Simulation summary

We ran transition-state theory on rev-vdW-DF2//r2SCAN+rVV10 on the reaction O-H* + MoO2Cl2 → O-MoO2Cl* + HCl at a full inhibitor layer of phenol (bound by phenol + OH* → C6H5O* + H2O; 3.6 per nm²) on amorphous Al2O3 surface bearing 7.2 OH groups per nm² (1.11 nm² supercell, gas pressure 10 Pa) (remark: not checked against measurements; an unconfirmed saddle; one patch of a glass that a learned potential made; the separated products may be too high; the slab has a lower form; with estimated vibrations) and found that its log10 of the site-normalized net reaction rate in s⁻¹ at 250 °C, with competing channels neglected is -5.7, its log10 of the site-normalized net reaction rate in s⁻¹ at 400 °C, with competing channels neglected is -4.7 and its log10 of the site-normalized net reaction rate in s⁻¹ at 550 °C, with competing channels neglected is -4.0.
We ran transition-state theory on optB88-vdW//r2SCAN+rVV10 on the reaction [C2H3O2]* + MoO2Cl2 → Cl* + [C2H3O2]MoO2Cl* at a full inhibitor layer of acetic acid (bound by AcOH → C2H3O2* + ½ H2; 6.7 per nm²) on bare Cu(111) (1.48 nm² cell, gas at 10 Pa) (remark: not checked against measurements; from a constrained structure, not a true saddle; the product can fall back, so it assumes a further step that takes 1 s; the top may be a constrained point on the way into the layer; with estimated vibrations) and found that its log10 of the site-normalized net reaction rate in s⁻¹ at 250 °C, with competing channels neglected is -8.7, its log10 of the site-normalized net reaction rate in s⁻¹ at 400 °C, with competing channels neglected is -9.6 and its log10 of the site-normalized net reaction rate in s⁻¹ at 550 °C, with competing channels neglected is -10.1.
When the reaction MoCl5 → MoCl4* + Cl* at a full inhibitor layer of CF3COOH (bound by CF3COOH → C2O2F3* + ½ H2; 5.6 per nm²) on clean TiN (100) facet (1.78 nm² supercell, gas pressure 10 Pa) is calculated with transition-state theory on optB88-vdW//r2SCAN+rVV10 (remark: not checked against measurements; from a constrained structure, not a true saddle; the final products' energy is unknown; with estimated vibrations), the log10 of the site-normalized net reaction rate in s⁻¹ at 250 °C, with competing channels neglected is -25.3, the log10 of the site-normalized net reaction rate in s⁻¹ at 400 °C, with competing channels neglected is -20.2 and the log10 of the site-normalized net reaction rate in s⁻¹ at 550 °C, with competing channels neglected is -16.9.
When the reaction HfCl4 → HfCl3* + Cl* at a full inhibitor layer of ethanol (bound by EtOH → C2H5O* + ½ H2; 4.2 per nm²), less one molecule per cell, on clean platinum (111) surface (1.67 nm² supercell, gas pressure 10 Pa) is calculated with transition-state theory on r2SCAN+rVV10 (remark: not checked against measurements; a lower path may exist; from a constrained structure, not a true saddle; the inhibitors move aside, over an unknown barrier; the product can fall back, so it assumes a further step that takes 1 s; with estimated vibrations), the log10 of the site-normalized net reaction rate in s⁻¹ at 150 °C, with competing channels neglected is -5.7, the log10 of the site-normalized net reaction rate in s⁻¹ at 250 °C, with competing channels neglected is -4.4 and the log10 of the site-normalized net reaction rate in s⁻¹ at 350 °C, with competing channels neglected is -3.5.
When the reaction N-H* + PH2(tBu) → N-PH2* + isobutane (PH2(tBu) = (tert-butyl)phosphine) on amorphous Si2N2O substrate exposing 1.7 NH2, 3.4 OH and 3.4 NH sites per square nanometer (1.18 nm² supercell, gas pressure 10 Pa) is calculated with transition-state theory on HSE06-D3(BJ)//r2SCAN+rVV10 (remark: r2SCAN+rVV10 missed its lab check on sticking probabilities; its edge-sharing tetrahedra may be unusually reactive; one patch of a glass that a learned potential made; the slab has a lower form; with estimated vibrations), the log10 of the site-normalized net reaction rate in s⁻¹ at 150 °C, with competing channels neglected is -31.7, the log10 of the site-normalized net reaction rate in s⁻¹ at 250 °C, with competing channels neglected is -25.7, the log10 of the site-normalized net reaction rate in s⁻¹ at 350 °C, with competing channels neglected is -21.7 and the log10 of the site-normalized net reaction rate in s⁻¹ at 450 °C, with competing channels neglected is -18.7.
When the reaction [C4H10O3Si]H* + RuO4 → [C4H10O3Si]ORuO2(OH)* at a full inhibitor layer of butyltrihydroxysilane (bound by Si(nBu)(OH)3 + NH2* → SiC4H11O3* + NH3; 3.4 per nm²), less one molecule per cell, on a-Si3N4 slab terminated by NH2 (4.3 nm⁻²) and NH (4.3 nm⁻²) (1.16 nm² supercell, gas pressure 10 Pa) is calculated with transition-state theory on r2SCAN+rVV10 (remark: not checked against measurements; its edge-sharing tetrahedra may be unusually reactive; one patch of a glass that a learned potential made; the reference layer relaxed to a lower form; the slab has a lower form; with estimated vibrations), the log10 of the site-normalized net reaction rate in s⁻¹ at 150 °C, with competing channels neglected is -4.1, the log10 of the site-normalized net reaction rate in s⁻¹ at 250 °C, with competing channels neglected is -3.1 and the log10 of the site-normalized net reaction rate in s⁻¹ at 350 °C, with competing channels neglected is -2.9.
We ran transition-state theory on optB88-vdW//r2SCAN+rVV10 on the reaction AlMe2(OiPr) → AlMe2* + OiPr* (AlMe2(OiPr) = isopropoxodimethylaluminium) on clean molybdenum (110) surface (1.12 nm² supercell, gas pressure 10 Pa) (remark: r2SCAN+rVV10 missed its lab check on sticking probabilities; a lower path may exist; other bonds change too; the product can fall back, so it assumes a further step that takes 1 s; with estimated vibrations) and found that its log10 of the site-normalized net reaction rate in s⁻¹ at 150 °C, with competing channels neglected is -0.1, its log10 of the site-normalized net reaction rate in s⁻¹ at 250 °C, with competing channels neglected is -0.1, its log10 of the site-normalized net reaction rate in s⁻¹ at 350 °C, with competing channels neglected is -0.1 and its log10 of the site-normalized net reaction rate in s⁻¹ at 450 °C, with competing channels neglected is -0.1.
We ran transition-state theory on HSE06-D3(BJ)//r2SCAN+rVV10 on the reaction O-H* + Ru(cymene)(chd) → O-Ru(chd)(cymene·H)* (Ru(cymene)(chd) = (1,3-cyclohexadiene)(p-cymene)ruthenium) at a full inhibitor layer of acetic acid (bound by AcOH + OH* → C2H3O2* + H2O; 3.4 per nm²), less one molecule per cell, on amorphous SiO2 surface bearing 4.1 OH groups per nm² (1.45 nm² supercell, gas pressure 10 Pa) (remark: not checked against measurements; an unconfirmed saddle; one patch of a glass that a learned potential made; the product can fall back, so it assumes a further step that takes 1 s; the slab has a lower form; with estimated vibrations) and found that its log10 of the site-normalized net reaction rate in s⁻¹ at 150 °C, with competing channels neglected is -20.3, its log10 of the site-normalized net reaction rate in s⁻¹ at 250 °C, with competing channels neglected is -19.6 and its log10 of the site-normalized net reaction rate in s⁻¹ at 350 °C, with competing channels neglected is -19.0.
We ran transition-state theory on HSE06-D3(BJ)//r2SCAN+rVV10 on the reaction [C2H5O]* + Hf(NMe2)4 → NMe2* + [C2H5O]Hf(NMe2)3 (Hf(NMe2)4 = tetrakis(dimethylamido)hafnium) at a full inhibitor layer of ethanol (bound by EtOH + OH* → C2H5O* + H2O; 5.9 per nm²), less one molecule per cell, on amorphous HfO2 with 6.7 OH per nm² (1.19 nm² cell, gas at 10 Pa) (remark: not checked against measurements; a higher saddle may lie on the way; an unconfirmed saddle; one patch of a glass that a learned potential made; with estimated vibrations) and found that its log10 of the site-normalized net reaction rate in s⁻¹ at 150 °C, with competing channels neglected is -25.1, its log10 of the site-normalized net reaction rate in s⁻¹ at 250 °C, with competing channels neglected is -21.8 and its log10 of the site-normalized net reaction rate in s⁻¹ at 350 °C, with competing channels neglected is -19.5.
We ran transition-state theory on r2SCAN+rVV10 on the reaction O-H* + Ru(EtCp)(NC4H4) → O-Ru(NC4H4)* + EtCpH (Ru(EtCp)(NC4H4) = (ethylcyclopentadienyl)(pyrrolyl)ruthenium) on Cu2O(100) surface bearing 5.6 bridging OH groups per nm², representing the native oxide of copper (1.43 nm² supercell, gas pressure 10 Pa) (remark: this method missed its lab check on sticking probabilities; a lower path may exist; with estimated vibrations) and found that its log10 of the site-normalized net reaction rate in s⁻¹ at 150 °C, with competing channels neglected is -12.0, its log10 of the site-normalized net reaction rate in s⁻¹ at 250 °C, with competing channels neglected is -9.9, its log10 of the site-normalized net reaction rate in s⁻¹ at 350 °C, with competing channels neglected is -8.5 and its log10 of the site-normalized net reaction rate in s⁻¹ at 450 °C, with competing channels neglected is -7.5.
We ran transition-state theory on rev-vdW-DF2//r2SCAN+rVV10 on the reaction SiMe3Cl → SiC3H9* + Cl* (SiMe3Cl = chlorotrimethylsilane) on clean tungsten (110) surface (1.13 nm² supercell, gas pressure 10 Pa) (remark: this method missed its lab check on sticking probabilities; with estimated vibrations) and found that its log10 of the site-normalized net reaction rate in s⁻¹ at 150 °C, with competing channels neglected is 1.6, its log10 of the site-normalized net reaction rate in s⁻¹ at 250 °C, with competing channels neglected is 1.3, its log10 of the site-normalized net reaction rate in s⁻¹ at 350 °C, with competing channels neglected is 1.1 and its log10 of the site-normalized net reaction rate in s⁻¹ at 450 °C, with competing channels neglected is 0.5.
When the reaction Si(OH)(OtBu)3 → C12H27O4Si* + H* (by O-H scission; Si(OH)(OtBu)3 = tris(tert-butoxy)(hydroxy)silane) on clean ruthenium (0001) surface (1.01 nm² supercell, gas pressure 10 Pa) is calculated with transition-state theory on rev-vdW-DF2//r2SCAN+rVV10 (remark: this method missed its lab check on sticking probabilities; crowded by its periodic images; with estimated vibrations), the log10 of the site-normalized net reaction rate in s⁻¹ at 150 °C, with competing channels neglected is 4.2, the log10 of the site-normalized net reaction rate in s⁻¹ at 250 °C, with competing channels neglected is 4.2, the log10 of the site-normalized net reaction rate in s⁻¹ at 350 °C, with competing channels neglected is 4.1 and the log10 of the site-normalized net reaction rate in s⁻¹ at 450 °C, with competing channels neglected is 4.0.
When the reaction Mo(NMe2)4 → Mo(NMe2)3* + NMe2* (with one of the surface's OH2 pulled off it and onto the Mo in the product's settled form; Mo(NMe2)4 = tetrakis(dimethylamido)molybdenum) on amorphous Ta2O5 surface bearing 4.7 OH groups per nm² (1.27 nm² supercell, gas pressure 10 Pa) is calculated with transition-state theory on rev-vdW-DF2//r2SCAN+rVV10 (remark: this method missed its lab check on sticking probabilities; an upper limit; crowded by its periodic images; from a constrained structure, not a true saddle; one patch of a glass that a learned potential made; the product can fall back, so it assumes a further step that takes 1 s; the slab has a lower form; with estimated vibrations), the log10 of the site-normalized net reaction rate in s⁻¹ at 150 °C, with competing channels neglected is -1.3, the log10 of the site-normalized net reaction rate in s⁻¹ at 250 °C, with competing channels neglected is -3.9, the log10 of the site-normalized net reaction rate in s⁻¹ at 350 °C, with competing channels neglected is -5.7 and the log10 of the site-normalized net reaction rate in s⁻¹ at 450 °C, with competing channels neglected is -7.0.
When the reaction Si-H* + PCl3 → Si-PCl2* + HCl on Si(110), with one H on each top Si atom (1.25 nm² cell, gas at 10 Pa) is calculated with transition-state theory on rev-vdW-DF2//r2SCAN+rVV10 (remark: this method missed its lab check on sticking probabilities; with estimated vibrations), the log10 of the site-normalized net reaction rate in s⁻¹ at 150 °C, with competing channels neglected is -17.4, the log10 of the site-normalized net reaction rate in s⁻¹ at 250 °C, with competing channels neglected is -13.9, the log10 of the site-normalized net reaction rate in s⁻¹ at 350 °C, with competing channels neglected is -11.5 and the log10 of the site-normalized net reaction rate in s⁻¹ at 450 °C, with competing channels neglected is -9.8.
We ran transition-state theory on r2SCAN+rVV10 on the reaction O-H* + Ru(PhEt)(Et-chd) → O-Ru(PhEt)(Et-chd·H)* (Ru(PhEt)(Et-chd) = (1-ethyl-1,4-cyclohexadiene)(ethylbenzene)ruthenium) on amorphous TiO2 with 4.1 OH per nm² (1.46 nm² cell, gas at 10 Pa) (remark: this method missed its lab check on sticking probabilities; a higher saddle may lie on the way; a lower path may exist; crowded by its periodic images; one patch of a glass that a learned potential made; the product can fall back, so it assumes a further step that takes 1 s; the saddle covers only part of the step) and found that its log10 of the site-normalized net reaction rate in s⁻¹ at 150 °C, with competing channels neglected is -0.4, its log10 of the site-normalized net reaction rate in s⁻¹ at 250 °C, with competing channels neglected is -2.4, its log10 of the site-normalized net reaction rate in s⁻¹ at 350 °C, with competing channels neglected is -4.6 and its log10 of the site-normalized net reaction rate in s⁻¹ at 450 °C, with competing channels neglected is -6.2.
When the reaction C3H9OSi* + H2 → C3H10OSi + H* at a full inhibitor layer of (dimethylamino)trimethylsilane (bound by SiMe3(NMe2) + H* → SiC3H9* + C2H7N; 3.0 per nm²) on hydroxylated m-ZrO2(-111) with 4.5 bridging OH/nm² (1.33 nm² supercell, gas pressure 10 Pa) is calculated with transition-state theory on HSE06-D3(BJ)//r2SCAN+rVV10 (remark: r2SCAN+rVV10 missed its lab check on layers' densities and losses; a higher saddle may lie on the way; a lower path may exist), the log10 of the site-normalized net reaction rate in s⁻¹ at 150 °C, with competing channels neglected is -17.6, the log10 of the site-normalized net reaction rate in s⁻¹ at 250 °C, with competing channels neglected is -12.6, the log10 of the site-normalized net reaction rate in s⁻¹ at 350 °C, with competing channels neglected is -9.3 and the log10 of the site-normalized net reaction rate in s⁻¹ at 450 °C, with competing channels neglected is -6.9.